{"compound": "Zr2SeTe3", "system": "Hf substituting for Zr (next to 6 Te) in a sheet, 1 in 12", "method": "DFT-PBEsol", "work function Φ [eV]": 4.9}
{"compound": "intermetallic Zr2ZnAl", "system": "(010)-oriented slab, slab thickness of about 8 Å, surface indexed in the ordered cell", "method": "DFT-PBEsol", "density of states N(E) averaged over approximately EF ± 0.2 eV [states/eV per atom]": 1.273}
{"compound": "La3Sc3As2S", "space_group": "Cm", "method": "DFT-r2SCAN", "remark": "doubtful: the cells may differ in a second way, such as a distortion that only some of them made, so their differences needn't come from the stated change", "Hill shear modulus [GPa]": 35.04, "E_Hill [GPa]": 88.00}
{"compound": "intermetallic Ta3W3Mo2", "space_group": "Immm, no. 71", "system": "(100) surface, 8.0 Å thick layer", "method": "DFT-HSE06", "remark": "doubtful: it includes the strain energy of another functional's geometry", "γ_surf [J/m^2]": 3.9}
{"compound": "CoPt2Pd2", "space_group": "I4/mmm", "method": "PET-OMat-S (machine-learned potential)", "remark": "without LO-TO splitting", "highest phonon wavenumber at q = 0 (without LO–TO splitting) [1/cm]": 233}
{"compound": "LaYRu2Zn", "space_group": "Imm2", "method": "DFT-HSE06", "density of states N(E) averaged over approximately EF ± 0.4 eV [states/eV per atom]": 0.464}
{"compound": "barium calcium niobium oxide (Ba2CaNbO6)", "space_group": "C2/m, no. 12", "method": "EV93", "density of states N(E) averaged over approximately EF ± 0.2 eV [states/eV per atom]": 1.017}
{"compound": "intermetallic TaPd2", "space_group": "Immm, no. 71", "system": "(010) surface, 3.8 Å thick layer", "method": "DFT-PBEsol", "density of states N(E) averaged over approximately EF ± 0.2 eV [states/eV per atom]": 1.075}